Computed values

When HgCd2SSe2 (11-20) [No. 156] (4.3 Å thick film) is calculated with HISS (remark: doubtful: it includes the strain energy of another functional's geometry), the surface energy is 0.26 J/m².
We ran HSE on ZrHfCSb (11-20) [No. 164] (8.5 Å thick film) (remark: doubtful: it includes the strain energy of another functional's geometry) and found that its surface energy is 1.77 J/m².
When MoRh2O6 (0 0 1) [No. 136] (9.0 Å thick film) is calculated with PET-OMat-S (machine-learned potential), the surface energy is 1.51 J/m².
When Y2CaTe3 (11-20) [No. 164] (10.9 Å thick film) is calculated with HSE (remark: doubtful: it includes the strain energy of another functional's geometry), the surface energy is 0.72 J/m².
We ran r2SCAN+SOC on AgY2Se (1 1 0) [No. 63] (3.9 Å thick film) (remark: doubtful: it includes the strain energy of another functional's geometry) and found that its surface energy is 1.16 J/m².
When the (110) surface of Ni2AgCu5 [Pmm2] (6.2 Å film) is calculated with GGA-PBEsol, the surface energy is 1.64 J/m².
We ran DFT-LDA on marcasite-type OsTe2 (0 1 0) (9.6 Å thick film) (remark: doubtful: it includes the strain energy of another functional's geometry) and found that its surface energy is 1.37 J/m².
We ran HSE on InCuAgSc (1 1 0) [No. 216] (9.2 Å thick film) (remark: doubtful: it includes the strain energy of another functional's geometry) and found that its surface energy is 1.25 J/m².
We ran HSE on MoV3 (0 1 0) [No. 63] (12.6 Å thick film) (remark: doubtful: it includes the strain energy of another functional's geometry) and found that its surface energy is 2.83 J/m².
When Sn2CdPb2S5 (11-20) [No. 166] (4.1 Å thick film) is calculated with r2SCAN+rVV10+SOC (remark: doubtful: it includes the strain energy of another functional's geometry), the surface energy is 0.24 J/m².
We ran PET-OMat-S (machine-learned potential) on RhMg2 (10-10) [No. 189] (19.4 Å thick film) and found that its surface energy is 1.07 J/m².
When TaHfSi (0 0 1) [No. 139] (21.7 Å thick film) is calculated with WC (remark: doubtful: it includes the strain energy of another functional's geometry), the surface energy is 2.10 J/m².
When CdLiCsO2 (0 1 0) [No. 2] (11.2 Å thick film) is calculated with HSEsol (remark: doubtful: it includes the strain energy of another functional's geometry), the surface energy is 0.56 J/m².
When CoSmSb2 (1 0 0) [No. 129] (4.3 Å thick film) is calculated with r²SCAN (remark: doubtful), the surface energy is 0.73 J/m².
When Ga3ZnY (1 0 0) [No. 107] (12.5 Å thick film) is calculated with PET-OMAD-S (machine-learned potential), the surface energy is 0.75 J/m².
We ran HSE on Ti4C2O (0 0 1) [No. 12] (4.6 Å thick film) (remark: doubtful: it includes the strain energy of another functional's geometry) and found that its surface energy is 2.25 J/m².